Calculated properties

When the ($\mathrm{V_{C}}$–$\mathrm{S_{C}}$) defect complex in 4H-SiC (lowest formation energy configuration for each q) is calculated with HSE06 (remark: not checked against measurements), the change in formation energy at a hydrostatic volume change of -1.5% (charge 0) is 170 meV, the change in formation energy at a hydrostatic volume change of +1.5% (charge 0) is -176 meV, the change in formation energy at -2% biaxial strain in the (001) plane (charge 0) is 196 meV, the change in formation energy at +2% biaxial strain in the (001) plane (charge 0) is -322 meV, the change in formation energy at -1% strain under uniaxial stress along [100] in the most favourable orientation (charge 0) is -75 meV and the change in formation energy at +1% strain under uniaxial stress along [100] in the most favourable orientation (charge 0) is -176 meV.
We ran HSE06 on the ($\mathrm{P_{Si}}$–$\mathrm{Al_{Si}}$) defect complex in sinoite (Si$_2$N$_2$O) (lowest formation energy configuration for each q) (remark: the pair may not be bound; not checked against measurements) and found that its change in formation energy at a hydrostatic volume change of -1.5% (charge -2, Fermi level at the valence band top) is 219 meV, its change in formation energy at a hydrostatic volume change of +1.5% (charge -2, Fermi level at the valence band top) is -212 meV, its change in formation energy at -2% biaxial strain in the (001) plane (charge -2, Fermi level at the valence band top) is 612 meV, its change in formation energy at +2% biaxial strain in the (001) plane (charge -2, Fermi level at the valence band top) is -554 meV, its change in formation energy at -1% strain under uniaxial stress along [100] (charge -2, Fermi level at the valence band top) is 80 meV and its change in formation energy at +1% strain under uniaxial stress along [100] (charge -2, Fermi level at the valence band top) is -90 meV.
When the ($\mathrm{Zn_{Al}}$–$\mathrm{La_{Al}}$) defect complex in α-Al$_2$O$_3$ in R-3c (lowest formation energy configuration for each q) is calculated with HSE06 (remark: the supercell may bias an open shell's anisotropy; not checked against measurements), the change in formation energy at a hydrostatic volume change of -1.5% (charge 0) is 542 meV, the change in formation energy at a hydrostatic volume change of +1.5% (charge 0) is -531 meV, the change in formation energy at -2% biaxial strain in the (001) plane (charge 0) is 1420 meV, the change in formation energy at +2% biaxial strain in the (001) plane (charge 0) is -1348 meV, the change in formation energy at -1% strain under uniaxial stress along [100] in the most favourable orientation (charge 0) is 202 meV and the change in formation energy at +1% strain under uniaxial stress along [100] in the most favourable orientation (charge 0) is -299 meV.
We ran HSE06 on the ($\mathrm{F_{i}}$–$\mathrm{Zn_{Si}}$) defect complex in Si (lowest formation energy configuration for each q) and found that its change in formation energy at a hydrostatic volume change of -1.5% (charge -1, Fermi level at the valence band top) is 144 meV, its change in formation energy at a hydrostatic volume change of +1.5% (charge -1, Fermi level at the valence band top) is -145 meV, its change in formation energy at +2% biaxial strain in the (001) plane in the most favourable orientation (charge -1, Fermi level at the valence band top) is -441 meV, its change in formation energy at -1% strain under uniaxial stress along [110] in the most favourable orientation (charge -1, Fermi level at the valence band top) is -52 meV and its change in formation energy at +1% strain under uniaxial stress along [110] in the most favourable orientation (charge -1, Fermi level at the valence band top) is -139 meV.
When the ($\mathrm{Be_{i}}$–$\mathrm{Fe_{Ga}}$) defect complex in GaN (lowest formation energy configuration for each q) is calculated with HSE06 (remark: not checked against measurements), the change in formation energy at a hydrostatic volume change of -1.5% (charge +1, Fermi level at the valence band top) is 134 meV, the change in formation energy at a hydrostatic volume change of +1.5% (charge +1, Fermi level at the valence band top) is -131 meV, the change in formation energy at -2% biaxial strain in the (001) plane (charge +1, Fermi level at the valence band top) is 179 meV, the change in formation energy at +2% biaxial strain in the (001) plane (charge +1, Fermi level at the valence band top) is -61 meV, the change in formation energy at -1% strain under uniaxial stress along [100] in the most favourable orientation (charge +1, Fermi level at the valence band top) is 66 meV and the change in formation energy at +1% strain under uniaxial stress along [100] in the most favourable orientation (charge +1, Fermi level at the valence band top) is 2 meV.
When Al on Ge's site next to N on O's site in rutile GeO2 in P42/mnm (in its lowest form at each charge) is calculated with HSE06 (remark: depends on the cell's size; not checked against measurements), the change in formation energy at a hydrostatic volume change of -1.5% (charge +4, Fermi level at the valence band top) is 352 meV, the change in formation energy at a hydrostatic volume change of +1.5% (charge +4, Fermi level at the valence band top) is -371 meV, the change in formation energy at -2% biaxial strain in the (001) plane (charge +4, Fermi level at the valence band top) is 655 meV, the change in formation energy at +2% biaxial strain in the (001) plane (charge +4, Fermi level at the valence band top) is -893 meV, the change in formation energy at -1% strain under uniaxial stress along [100] in the most favourable orientation (charge +4, Fermi level at the valence band top) is -6 meV and the change in formation energy at +1% strain under uniaxial stress along [100] in the most favourable orientation (charge +4, Fermi level at the valence band top) is -216 meV.
When the ($\mathrm{Mg_{Ga}}$–$\mathrm{Ge_{Ga}}$) defect complex in β-Ga$_2$O$_3$ (lowest formation energy configuration for each q) is calculated with HSE06 (remark: not checked against measurements), the change in formation energy at a hydrostatic volume change of -1.5% (charge 0) is 28 meV, the change in formation energy at a hydrostatic volume change of +1.5% (charge 0) is -32 meV, the change in formation energy at -2% biaxial strain in the (001) plane (charge 0) is 62 meV, the change in formation energy at +2% biaxial strain in the (001) plane (charge 0) is -81 meV, the change in formation energy at -1% strain under uniaxial stress along [100] (charge 0) is 18 meV and the change in formation energy at +1% strain under uniaxial stress along [100] (charge 0) is -19 meV.
When the ($\mathrm{Ti_{Hf}}$–$\mathrm{Mg_{Hf}}$) defect complex in m-HfO$_2$ (lowest formation energy configuration for each q) is calculated with HSE06 (remark: the pair may not be bound; the supercell may bias an open shell's anisotropy; not checked against measurements), the change in formation energy at a hydrostatic volume change of -1.5% (charge -3, Fermi level at the valence band top) is 57 meV, the change in formation energy at a hydrostatic volume change of +1.5% (charge -3, Fermi level at the valence band top) is -16 meV, the change in formation energy at -2% biaxial strain in the (001) plane (charge -3, Fermi level at the valence band top) is 184 meV, the change in formation energy at +2% biaxial strain in the (001) plane (charge -3, Fermi level at the valence band top) is -134 meV, the change in formation energy at -1% strain under uniaxial stress along [100] (charge -3, Fermi level at the valence band top) is 122 meV and the change in formation energy at +1% strain under uniaxial stress along [100] (charge -3, Fermi level at the valence band top) is -120 meV.
When the ($\mathrm{V_{Ga}}$–$\mathrm{Se_{As}}$) defect complex in GaAs (lowest formation energy configuration for each q) is calculated with HSE06, the change in formation energy at a hydrostatic volume change of -1.5% (charge -1, Fermi level at the valence band top) is -86 meV, the change in formation energy at a hydrostatic volume change of +1.5% (charge -1, Fermi level at the valence band top) is 65 meV, the change in formation energy at +2% biaxial strain in the (001) plane in the most favourable orientation (charge -1, Fermi level at the valence band top) is -99 meV, the change in formation energy at -1% strain under uniaxial stress along [110] in the most favourable orientation (charge -1, Fermi level at the valence band top) is -130 meV and the change in formation energy at +1% strain under uniaxial stress along [110] in the most favourable orientation (charge -1, Fermi level at the valence band top) is -28 meV.
We ran HSE06 on the ($\mathrm{Si_{La}}$–$\mathrm{Hf_{La}}$) defect complex in hexagonal La$_2$O$_3$ in P-3m1 (lowest formation energy configuration for each q) (remark: not checked against measurements) and found that its change in formation energy at a hydrostatic volume change of -1.5% (charge +2, Fermi level at the valence band top) is -74 meV, its change in formation energy at a hydrostatic volume change of +1.5% (charge +2, Fermi level at the valence band top) is 42 meV, its change in formation energy at -2% biaxial strain in the (001) plane (charge +2, Fermi level at the valence band top) is -804 meV, its change in formation energy at +2% biaxial strain in the (001) plane (charge +2, Fermi level at the valence band top) is 711 meV, its change in formation energy at -1% strain under uniaxial stress along [100] in the most favourable orientation (charge +2, Fermi level at the valence band top) is -12 meV and its change in formation energy at +1% strain under uniaxial stress along [100] in the most favourable orientation (charge +2, Fermi level at the valence band top) is 69 meV.
When the ($\mathrm{Ti_{In}}$–$\mathrm{C_{O}}$) defect complex in bixbyite In$_2$O$_3$ in Ia-3 (lowest formation energy configuration for each q) is calculated with HSE06 (remark: the supercell may bias an open shell's anisotropy; not checked against measurements), the change in formation energy at a hydrostatic volume change of -1.5% (charge +2, Fermi level at the valence band top) is 4 meV, the change in formation energy at a hydrostatic volume change of +1.5% (charge +2, Fermi level at the valence band top) is -10 meV, the change in formation energy at -2% biaxial strain in the (001) plane in the most favourable orientation (charge +2, Fermi level at the valence band top) is -121 meV, the change in formation energy at +2% biaxial strain in the (001) plane in the most favourable orientation (charge +2, Fermi level at the valence band top) is -80 meV, the change in formation energy at -1% strain under uniaxial stress along [110] in the most favourable orientation (charge +2, Fermi level at the valence band top) is -32 meV and the change in formation energy at +1% strain under uniaxial stress along [110] in the most favourable orientation (charge +2, Fermi level at the valence band top) is -25 meV.
When $\mathrm{Os_{Zn}}$ in ZnO (lowest formation energy configuration for each q) is calculated with HSE06 (remark: not checked against measurements), the change in formation energy at a hydrostatic volume change of -1.5% (charge +3, Fermi level at the valence band top) is 239 meV, the change in formation energy at a hydrostatic volume change of +1.5% (charge +3, Fermi level at the valence band top) is -240 meV, the change in formation energy at -2% biaxial strain in the (001) plane (charge +3, Fermi level at the valence band top) is 493 meV, the change in formation energy at +2% biaxial strain in the (001) plane (charge +3, Fermi level at the valence band top) is -554 meV, the change in formation energy at -1% strain under uniaxial stress along [100] in the most favourable orientation (charge +3, Fermi level at the valence band top) is 121 meV and the change in formation energy at +1% strain under uniaxial stress along [100] in the most favourable orientation (charge +3, Fermi level at the valence band top) is -28 meV.
We ran HSE06 on Ga on Si's site next to P on Si's site in α-quartz SiO2 in P3221 (in its lowest form at each charge) (remark: the supercell may bias an open shell's anisotropy; not checked against measurements) and found that its change in formation energy at a hydrostatic volume change of -1.5% (charge +1, Fermi level at the valence band top) is -2 meV, its change in formation energy at a hydrostatic volume change of +1.5% (charge +1, Fermi level at the valence band top) is 6 meV, its change in formation energy at -2% biaxial strain in the (001) plane (charge +1, Fermi level at the valence band top) is -10 meV, its change in formation energy at +2% biaxial strain in the (001) plane (charge +1, Fermi level at the valence band top) is -4 meV, its change in formation energy at -1% strain under uniaxial stress along [100] in the most favourable orientation (charge +1, Fermi level at the valence band top) is -30 meV and its change in formation energy at +1% strain under uniaxial stress along [100] in the most favourable orientation (charge +1, Fermi level at the valence band top) is -23 meV.
We ran HSE06 on Te on As's site next to a vacancy of In in CuAu-I ordered InGaAs2 in P-4m2 (an ordered alloy, in its lowest form at each charge) (remark: not checked against measurements) and found that its change in formation energy at a hydrostatic volume change of -1.5% (charge -1, Fermi level at the valence band top) is -106 meV, its change in formation energy at a hydrostatic volume change of +1.5% (charge -1, Fermi level at the valence band top) is 87 meV, its change in formation energy at -2% biaxial strain in the (001) plane (charge -1, Fermi level at the valence band top) is -380 meV, its change in formation energy at -1% strain under uniaxial stress along [100] of the tetragonal cell in the most favourable orientation (charge -1, Fermi level at the valence band top) is -162 meV and its change in formation energy at +1% strain under uniaxial stress along [100] of the tetragonal cell in the most favourable orientation (charge -1, Fermi level at the valence band top) is 8 meV.
When In on Ge's site next to S on Ge's site in diamond-cubic Ge in Fd-3m (in its lowest form at each charge) is calculated with HSE06, the change in formation energy at a hydrostatic volume change of -1.5% (charge -1, Fermi level at the valence band top) is 81 meV and the change in formation energy at -2% biaxial strain in the (001) plane in the most favourable orientation (charge -1, Fermi level at the valence band top) is -94 meV.
When the ($\mathrm{V_{Mg}}$–$\mathrm{Ga_{Mg}}$) defect complex in MgO (lowest formation energy configuration for each q) is calculated with HSE06 (remark: the supercell may bias an open shell's anisotropy; not checked against measurements), the change in formation energy at a hydrostatic volume change of -1.5% (charge 0) is -4 meV, the change in formation energy at a hydrostatic volume change of +1.5% (charge 0) is -2 meV, the change in formation energy at -2% biaxial strain in the (001) plane in the most favourable orientation (charge 0) is -73 meV, the change in formation energy at +2% biaxial strain in the (001) plane in the most favourable orientation (charge 0) is -68 meV, the change in formation energy at -1% strain under uniaxial stress along [110] in the most favourable orientation (charge 0) is -30 meV and the change in formation energy at +1% strain under uniaxial stress along [110] in the most favourable orientation (charge 0) is -14 meV.